Relaxed structures from a DFT study of As on In's site at the P core of the 30° Shockley partial in InP (F-43m)

They can include metastable forms and reference structures, such as a clean host or a free molecule. Learned potentials proposed many of the starting structures, and made any amorphous part.

The defect in the dipole's cell (AsIn287P288), relaxed in r2SCAN:
576
Lattice="22.3452 -20.4671 0.9988 21.172 20.4671 -0.9253 0 0 16.707" pbc="T T T"
P 13.007 9.774 -0.398
In 27.555 7.231 -0.257
P 27.52 9.789 -0.257
In 15.434 10.627 -0.271
In 29.913 10.672 -0.346
P 17.894 6.386 -0.226
P 25.148 6.379 -0.195
In 20.316 7.231 -0.189
P 20.289 9.786 -0.204
In 22.705 10.637 -0.201
P 15.466 13.188 -0.245
P 22.714 13.194 -0.16
In 17.891 14.042 -0.167
In 25.124 14.051 -0.2
In 25.224 3.824 -0.136
P 17.965 16.598 -0.071
P 25.167 16.608 -0.11
In 22.942 0.417 0.018
In 20.389 17.467 -0.046
In 15.724 0.457 0.051
In 27.997 -2.982 0.232
P 13.256 -0.384 0.203
In 13.439 -3.005 0.299
P 30.531 -7.24 0.393
In 11.132 -6.418 0.439
P 11.076 -3.872 0.405
P 32.975 -3.746 0.369
In 32.949 -6.326 0.486
P 8.732 -7.251 0.614
In 6.398 -2.996 0.732
In 35.415 -2.928 0.852
P 6.646 -0.445 0.939
In 4.243 0.429 0.998
P 42.95 -0.443 1.127
In 40.561 0.428 1.181
P 35.618 -0.396 1.285
P 4.435 2.986 1.257
In 6.873 3.822 1.324
P 6.928 6.381 1.434
In 35.926 3.889 1.519
P 35.969 6.441 1.555
In 9.362 7.188 1.624
P 33.521 3.129 1.689
In 31.147 7.302 1.699
P 31.127 9.85 1.725
In 11.796 10.667 1.668
P 9.957 -0.451 1.812
P 11.91 2.735 1.781
P 14.221 6.327 1.774
P 28.765 6.393 1.826
P 16.646 9.766 1.826
In 26.322 10.646 1.838
In 14.334 3.766 1.877
In 28.828 3.832 1.887
P 21.529 6.381 1.904
In 16.655 7.204 1.853
In 23.943 7.232 1.893
P 23.913 9.789 1.884
In 19.07 10.626 1.882
P 19.094 13.187 1.922
P 26.322 13.204 1.879
In 21.512 14.047 1.937
P 31.262 -0.456 1.976
P 19.187 2.979 1.954
P 26.429 2.971 1.956
In 21.605 3.826 1.967
P 21.58 16.606 2.033
In 23.997 17.476 2.001
P 16.917 -0.43 2.133
P 24.173 -0.442 2.104
As 12.074 0.364 2.127
In 19.331 0.43 2.106
In 26.575 0.416 2.068
P 19.529 -17.479 2.302
In 21.938 -16.619 2.26
P 22.006 -14.06 2.34
P 19.584 -7.236 2.346
In 21.996 -6.394 2.334
P 21.929 -3.838 2.253
In 17.086 -2.986 2.271
In 24.343 -2.993 2.265
In 33.505 0.662 2.331
In 17.199 -13.186 2.395
In 24.421 -13.21 2.351
P 24.445 -10.651 2.375
P 17.199 -10.63 2.417
In 19.609 -9.793 2.372
In 26.867 -9.812 2.422
P 26.857 -7.252 2.384
In 14.734 -6.396 2.424
P 14.682 -3.829 2.362
P 29.232 -3.845 2.354
In 31.651 -2.954 2.392
In 12.358 -9.769 2.539
In 29.28 -6.402 2.46
In 9.954 -2.946 2.515
P 31.733 -10.703 2.567
P 12.322 -7.205 2.55
P 34.164 -7.225 2.602
In 7.551 -6.399 2.72
In 36.598 -6.4 2.83
P 7.582 -3.843 2.8
P 36.658 -3.841 2.922
In 39.106 -3.009 3.023
P 3.036 -0.431 3.085
In 7.896 0.466 3.065
P 39.367 -0.46 3.249
In 0.63 0.432 3.154
In 36.977 0.373 3.356
P 8.108 2.986 3.449
P 37.099 2.958 3.57
P 10.603 6.265 3.72
In 34.768 7.288 3.65
In 10.569 3.676 3.801
In 32.379 3.993 3.803
P 32.343 6.523 3.791
In 13.004 7.205 3.843
P 13.008 9.776 3.774
In 29.925 10.669 3.83
In 27.559 7.243 3.915
P 27.525 9.8 3.918
In 15.433 10.634 3.904
P 15.458 13.197 3.93
P 15.553 2.982 4.001
P 30.036 2.969 3.961
In 17.983 3.832 4.035
In 25.221 3.825 4.036
P 17.892 6.381 3.955
P 25.154 6.382 3.978
In 20.314 7.229 3.987
P 20.289 9.784 3.971
In 22.705 10.638 3.975
P 22.717 13.196 4.017
In 17.885 14.044 4.012
In 25.127 14.055 3.982
In 30.121 0.389 4.103
P 22.817 2.971 4.062
P 17.951 16.601 4.115
P 25.184 16.615 4.073
In 20.375 17.47 4.129
P 27.731 -0.454 4.192
P 13.181 -0.357 4.215
P 20.564 -0.436 4.183
In 15.679 0.445 4.181
In 22.966 0.419 4.178
P 23.143 -17.475 4.342
In 25.566 -16.622 4.348
In 20.714 -2.988 4.33
In 18.317 -16.626 4.399
P 25.633 -14.062 4.441
In 20.797 -13.209 4.433
P 23.209 -7.244 4.431
In 18.373 -6.393 4.432
P 18.308 -3.836 4.353
P 25.565 -3.85 4.373
In 13.441 -2.984 4.415
In 27.985 -2.997 4.416
P 18.388 -14.062 4.47
In 28.055 -13.215 4.513
P 28.092 -10.652 4.524
P 20.814 -10.648 4.459
In 15.994 -9.79 4.512
In 23.228 -9.802 4.459
P 15.966 -7.235 4.491
In 25.63 -6.406 4.462
P 32.987 -3.734 4.542
P 13.589 -10.631 4.591
In 30.521 -9.807 4.633
P 30.534 -7.233 4.569
In 11.111 -6.348 4.651
In 32.952 -6.318 4.66
P 11.042 -3.756 4.681
P 8.733 -7.245 4.8
In 6.423 -2.996 4.928
In 35.453 -2.971 5.021
P 6.684 -0.437 5.126
In 33.586 0.656 5.13
In 4.259 0.433 5.179
P 42.909 -0.436 5.288
In 40.511 0.43 5.371
P 4.435 2.989 5.439
P 35.829 -0.471 5.484
In 6.863 3.843 5.534
P 6.929 6.397 5.612
In 35.95 3.898 5.669
P 35.975 6.447 5.722
In 9.373 7.181 5.787
In 11.796 10.669 5.841
P 33.562 3.107 5.859
In 31.14 7.302 5.899
P 31.127 9.846 5.909
P 11.842 2.902 5.955
In 28.817 3.833 6.028
P 14.234 6.362 5.955
P 28.758 6.393 5.998
In 16.663 7.221 6.033
P 16.651 9.78 6
In 26.312 10.625 6.017
P 19.199 2.978 6.133
P 26.42 2.969 6.128
In 14.282 3.803 6.057
In 21.613 3.824 6.146
P 21.529 6.378 6.079
In 23.942 7.224 6.066
P 23.904 9.779 6.06
In 19.074 10.63 6.058
P 19.095 13.188 6.095
P 26.298 13.178 6.063
In 21.511 14.048 6.111
P 16.947 -0.435 6.242
P 31.463 -0.384 6.18
In 19.352 0.427 6.246
P 21.572 16.606 6.202
In 23.983 17.48 6.175
P 24.147 -0.447 6.287
In 26.538 0.414 6.265
In 21.929 -16.617 6.436
P 21.923 -3.838 6.432
In 17.098 -2.988 6.43
In 24.338 -2.997 6.444
P 19.516 -17.476 6.478
P 22.002 -14.057 6.517
In 24.418 -13.205 6.528
In 19.61 -9.791 6.549
P 19.58 -7.234 6.525
In 21.993 -6.394 6.512
P 14.698 -3.828 6.482
P 29.257 -3.821 6.529
In 12.023 0.416 6.534
In 17.204 -13.185 6.568
P 17.201 -10.629 6.595
P 24.446 -10.645 6.552
In 26.869 -9.803 6.605
P 26.865 -7.241 6.564
In 14.748 -6.396 6.574
In 29.291 -6.384 6.637
In 31.68 -2.908 6.569
P 31.736 -10.707 6.734
In 12.375 -9.824 6.686
P 12.359 -7.274 6.671
P 34.161 -7.224 6.776
In 7.526 -6.446 6.913
In 9.912 -3.1 6.916
In 36.595 -6.403 7.017
P 7.517 -3.901 7.017
P 36.644 -3.846 7.126
In 39.083 -2.991 7.205
P 2.997 -0.426 7.234
In 0.604 0.436 7.3
In 7.643 0.445 7.345
P 39.304 -0.438 7.451
In 36.914 0.459 7.6
P 8.084 2.966 7.629
P 9.909 -0.636 7.768
P 37.095 3.016 7.758
In 34.764 7.266 7.827
P 10.578 6.319 7.919
In 10.55 3.743 7.984
In 32.362 3.901 7.952
P 32.351 6.454 7.957
In 12.997 7.219 8.021
P 13.007 9.789 7.952
In 29.909 10.645 8.013
P 29.996 2.997 8.128
P 17.9 6.391 8.13
In 27.553 7.22 8.097
P 20.287 9.786 8.149
P 27.515 9.775 8.096
In 15.435 10.634 8.082
P 15.464 13.193 8.106
In 30.171 0.449 8.211
P 15.563 2.979 8.152
P 22.819 2.968 8.244
In 17.977 3.842 8.202
In 25.225 3.82 8.217
P 25.146 6.374 8.157
In 20.321 7.232 8.163
In 22.702 10.633 8.153
P 22.701 13.188 8.196
In 17.888 14.044 8.184
In 25.108 14.041 8.164
P 27.775 -0.439 8.343
P 17.953 16.6 8.278
P 25.132 16.595 8.255
In 20.374 17.47 8.302
P 13.512 -0.49 8.405
P 20.542 -0.432 8.363
In 15.849 0.443 8.356
In 22.947 0.415 8.363
P 23.133 -17.472 8.516
In 25.555 -16.614 8.528
P 18.3 -3.832 8.529
In 20.706 -2.984 8.507
In 18.326 -16.611 8.581
P 25.632 -14.056 8.615
In 20.797 -13.2 8.611
P 20.813 -10.64 8.638
In 23.229 -9.796 8.637
P 23.21 -7.237 8.609
In 18.364 -6.39 8.609
In 25.631 -6.398 8.639
P 25.57 -3.84 8.55
In 13.535 -3.047 8.611
In 27.993 -2.984 8.587
P 18.387 -14.048 8.652
In 28.061 -13.222 8.702
P 28.093 -10.657 8.704
In 15.984 -9.791 8.687
P 15.956 -7.231 8.665
P 30.532 -7.237 8.744
P 32.975 -3.743 8.721
P 13.583 -10.649 8.771
In 30.522 -9.812 8.805
In 11.174 -6.575 8.813
In 32.95 -6.323 8.837
P 11.221 -4.062 8.824
P 8.735 -7.282 8.978
In 6.351 -2.994 9.125
In 35.417 -2.925 9.203
P 6.418 -0.443 9.361
In 4.077 0.457 9.393
P 42.923 -0.438 9.453
In 40.539 0.432 9.52
P 35.623 -0.392 9.635
P 4.406 2.999 9.625
In 6.864 3.804 9.724
P 6.925 6.37 9.803
In 35.925 3.89 9.873
P 35.966 6.443 9.911
P 9.989 -0.655 10.017
P 33.52 3.128 10.042
In 9.356 7.206 9.982
In 11.795 10.675 10.021
P 11.902 2.908 10.085
P 14.249 6.385 10.122
In 31.144 7.28 10.054
P 31.13 9.824 10.08
In 14.305 3.829 10.207
In 28.826 3.822 10.242
P 28.76 6.381 10.18
In 16.673 7.235 10.207
In 23.944 7.228 10.246
P 16.655 9.79 10.18
P 23.908 9.783 10.237
In 19.076 10.636 10.236
In 26.317 10.632 10.192
P 26.312 13.185 10.232
P 31.263 -0.456 10.331
P 19.197 2.982 10.304
P 26.425 2.965 10.311
In 21.608 3.829 10.32
P 21.532 6.382 10.257
P 19.087 13.192 10.275
In 21.502 14.046 10.292
In 26.565 0.411 10.424
P 21.547 16.601 10.386
In 23.954 17.47 10.36
P 16.987 -0.429 10.479
P 24.158 -0.441 10.463
In 12.265 0.384 10.465
In 19.374 0.432 10.459
In 21.926 -16.612 10.612
P 21.917 -3.832 10.611
In 17.112 -2.983 10.623
In 24.335 -2.993 10.621
P 19.518 -17.476 10.654
P 22.001 -14.054 10.692
In 24.418 -13.205 10.705
P 24.443 -10.646 10.729
In 19.603 -9.786 10.728
P 26.856 -7.251 10.741
P 19.573 -7.228 10.705
In 21.988 -6.389 10.69
P 14.729 -3.856 10.71
P 29.232 -3.847 10.708
In 31.651 -2.954 10.747
In 33.508 0.661 10.685
In 17.194 -13.18 10.751
P 17.191 -10.62 10.778
In 26.867 -9.81 10.784
In 14.758 -6.412 10.771
In 29.281 -6.405 10.815
In 9.985 -3.122 10.841
P 31.729 -10.688 10.92
In 12.384 -9.861 10.891
P 12.383 -7.325 10.901
P 34.163 -7.218 10.955
In 7.54 -6.421 11.081
In 36.598 -6.396 11.184
P 7.566 -3.874 11.159
P 36.656 -3.837 11.276
In 39.103 -3.004 11.377
P 2.898 -0.438 11.45
In 7.873 0.343 11.374
In 0.532 0.443 11.512
P 39.369 -0.456 11.604
In 36.977 0.375 11.712
P 8.152 2.893 11.784
P 37.094 2.961 11.927
In 34.772 7.277 12.02
In 10.595 3.722 12.11
P 10.591 6.307 12.084
P 32.344 6.517 12.149
P 13.009 9.791 12.128
In 32.38 3.987 12.159
In 13.002 7.221 12.188
In 29.921 10.652 12.18
P 15.555 2.983 12.319
P 30.035 2.967 12.317
P 17.901 6.388 12.305
P 25.15 6.377 12.333
In 20.32 7.231 12.34
In 27.556 7.234 12.27
P 20.29 9.786 12.325
P 27.521 9.787 12.271
In 15.434 10.643 12.258
In 22.704 10.635 12.329
P 15.456 13.205 12.285
In 25.118 14.048 12.331
P 22.813 2.97 12.418
In 17.971 3.836 12.375
In 25.218 3.821 12.392
P 22.709 13.191 12.368
In 17.883 14.047 12.368
P 25.162 16.601 12.413
P 27.729 -0.456 12.547
In 15.753 0.438 12.534
In 22.955 0.418 12.546
In 30.12 0.387 12.457
P 17.943 16.604 12.473
In 20.365 17.471 12.491
P 13.38 -0.443 12.628
P 20.55 -0.429 12.57
P 23.117 -17.469 12.697
In 25.541 -16.607 12.711
P 18.3 -3.825 12.729
P 25.56 -3.847 12.728
In 20.708 -2.982 12.696
In 18.312 -16.623 12.754
P 18.384 -14.057 12.826
P 25.626 -14.05 12.797
In 20.793 -13.206 12.788
P 20.809 -10.644 12.813
In 23.225 -9.8 12.814
P 23.204 -7.241 12.785
In 18.366 -6.383 12.797
In 25.626 -6.403 12.816
In 13.489 -3 12.771
In 27.982 -2.999 12.77
In 28.059 -13.227 12.881
P 28.094 -10.661 12.883
In 15.988 -9.777 12.88
P 15.957 -7.217 12.874
P 30.535 -7.235 12.926
P 11.137 -3.919 12.948
P 32.988 -3.735 12.898
P 13.594 -10.645 12.978
In 30.521 -9.811 12.995
In 11.153 -6.455 12.965
In 32.953 -6.319 13.017
P 8.743 -7.269 13.144
In 6.387 -2.971 13.271
In 35.455 -2.971 13.377
P 6.521 -0.425 13.427
In 4.158 0.436 13.502
In 33.59 0.654 13.485
P 42.89 -0.437 13.677
In 40.497 0.429 13.742
P 35.835 -0.472 13.842
P 4.422 2.986 13.782
In 6.886 3.763 13.855
In 35.95 3.899 14.033
P 6.935 6.339 13.965
P 35.976 6.449 14.095
P 9.783 -0.594 14.176
P 33.563 3.106 14.217
In 9.365 7.169 14.154
In 11.794 10.663 14.2
P 11.899 2.923 14.259
P 14.249 6.384 14.296
In 31.14 7.306 14.255
P 31.128 9.849 14.266
In 14.302 3.829 14.373
In 28.816 3.834 14.384
P 21.529 6.378 14.435
P 28.759 6.394 14.354
In 16.674 7.235 14.379
In 23.942 7.225 14.422
P 16.657 9.79 14.353
P 23.907 9.781 14.414
In 19.079 10.636 14.411
In 26.315 10.631 14.368
P 19.099 13.192 14.449
P 26.309 13.184 14.406
P 31.466 -0.384 14.533
P 19.189 2.979 14.481
P 26.419 2.97 14.484
In 21.605 3.823 14.499
In 21.515 14.05 14.465
In 23.992 17.477 14.521
P 24.144 -0.446 14.65
In 19.325 0.429 14.643
In 26.537 0.415 14.621
P 21.578 16.607 14.556
P 16.908 -0.421 14.67
In 12.003 0.387 14.653
P 19.509 -17.477 14.833
In 21.919 -16.615 14.794
P 21.92 -3.837 14.793
In 17.082 -2.975 14.807
In 24.335 -2.996 14.802
P 21.998 -14.056 14.872
In 17.203 -13.181 14.927
In 24.415 -13.204 14.885
P 24.445 -10.644 14.905
In 19.608 -9.788 14.907
P 19.577 -7.231 14.886
P 26.865 -7.241 14.915
In 21.99 -6.393 14.869
P 14.672 -3.789 14.903
P 29.258 -3.821 14.882
In 31.68 -2.909 14.923
P 17.198 -10.624 14.958
In 26.869 -9.802 14.957
In 14.733 -6.363 14.961
In 29.291 -6.385 14.992
In 9.919 -2.965 15.012
P 31.733 -10.716 15.102
In 12.372 -9.806 15.066
P 12.351 -7.256 15.062
P 34.16 -7.229 15.134
In 7.536 -6.419 15.243
P 7.552 -3.881 15.324
In 36.594 -6.405 15.375
P 36.644 -3.847 15.484
In 39.084 -2.993 15.567
P 3.012 -0.432 15.614
In 7.898 0.343 15.551
In 0.619 0.434 15.681
P 39.307 -0.441 15.826
In 36.916 0.455 15.963
P 8.1 2.898 15.977
P 37.098 3.011 16.116
In 10.532 3.683 16.24
In 34.76 7.287 16.195
In 32.364 3.908 16.307
P 10.595 6.271 16.289
P 32.352 6.463 16.314
In 13.003 7.2 16.367
P 15.549 2.986 16.494
P 29.999 3.002 16.482
In 30.175 0.453 16.563
P 22.816 2.97 16.597
In 17.976 3.836 16.553
P 20.536 -0.433 16.738
P 27.781 -0.437 16.694
P 23.139 -17.473 16.868
In 18.328 -16.615 16.939
In 25.564 -16.62 16.873
P 18.292 -3.83 16.896
P 25.575 -3.84 16.902
In 20.701 -2.986 16.87
P 18.391 -14.053 17.005
P 25.632 -14.061 16.969
In 20.799 -13.204 16.967
In 28.062 -13.231 17.034
P 20.817 -10.644 16.99
In 15.981 -9.782 17.049
In 23.231 -9.798 16.991
P 15.949 -7.22 17.036
P 23.214 -7.24 16.96
In 18.361 -6.389 16.972
In 25.634 -6.397 16.99
P 28.093 -10.665 17.051
P 13.575 -10.622 17.152
In 30.519 -9.815 17.163
